Calculated properties

Task: estimate the DFT-HSE06 result for Ru on Zn's site in wurtzite ZnO (P63mc) (charge +3, spin 1/2, about Cs symmetry, nucleus: Ru with 5 O at 1.77 to 2.08 Å, part of the defect and with the most spin) (remark: transition-metal guests' couplings missed their lab check; the orbital term is left out, and may be large).
Answer: isotropic hyperfine coupling constant a_iso for ruthenium-101 67.9 MHz and axial component b of the ¹⁰¹Ru hyperfine tensor (A∥ = A_iso + 2b) 33.5 MHz